PET-OMat-S (machine-learned potential) predicts that ScPdCuNi3 intermetallic in R3m has a K0 of 154 GPa.

GGA-PBEsol predicts that the (10-10) surface of BaCu2Si in P63/mmc (7.2 Å film) has a surface energy σ of 1.13 J/m2.

optPBE-vdW gives the titanium nitride Ti4N3 in R-3m (remark: doubtful: it includes the strain energy of another functional's geometry) an E_f of -1.67 eV per atom.

v2-sregTM gives the (11-20) surface of PtAgBi2 in P-3m1 (8.9 Å film) a work function Φ of 4.34 eV.

rVV10 predicts that SiGeS4 in P21 has a Voigt–Reuss–Hill shear modulus of 9.59 GPa, an E_VRH of 24.70 GPa, a highest zone-center phonon frequency of the computed cell of 535.1 cm⁻¹, a formation energy referenced to the P21/c phases of SiS2 and GeS2 of 0.306 meV per atom and an isotropic Poisson ratio (VRH) of 0.287.

vdW-DF2 predicts that ordered CdS0.2Se0.8 in I-4 has a mh* (harmonic average over directions) of 0.170 m_0.

r²SCAN gives the N_O defect in silver palladium oxide Ag2PdO2 in Immm (7.14% N-doped) a unit cell dimension a of 3.018 Å, a b lattice parameter of 4.533 Å, a lattice parameter c of 9.938 Å, an avg. dopant–NN distance (4 neighbors) of 2.078 Å and a relative change in mean atomic volume of -0.350 %.

HSE predicts that the thallium copper hafnium selenide Tl2Cu2HfSe4 in C2/m has a unit cell dimension a of 14.48 Å, a b lattice parameter of 3.934 Å, a lattice parameter c of 7.982 Å, a mass per unit volume of 7.969 g/cm3, an average nearest-neighbour interatomic distance of 2.650 Å and a β (conventional cell) of 109.2 °.

GGA-PBEsol predicts that a slab cut parallel to the (10-10) plane of hafnium silver antimonide Hf6AgSb2 (around 13 Å in thickness, indices relative to the ordered structure's axes, outermost Hf exchanged for Ti) has an average nearest-neighbour interatomic distance of 2.813 Å, a height difference Δz between the highest and lowest atoms of 11.16 Å and a shortest interatomic distance between a substituted site and the remainder of the film of 2.852 Å.

HSE gives the Cl_Se defect (site 3 of 7) in ordered ZnS0.125Se0.875 in P3m1 (substituted fraction x = 1/21) a calculated electronic gap between occupied and empty levels of 0.000 eV.

r²SCAN gives the Gd_Y defect in YSc2Pd4In intermetallic in R-3m (substituted fraction x = 1/4) a ΔE_sub of 0.29 eV.

GGA-PBEsol predicts that the V_In^{0} defect (8-fold site) in Ag7In6 intermetallic in R-3m (simulation box of 26 atoms) has an electronic density of states near the Fermi level (within about 0.4 eV) of 0.348 states/eV per atom.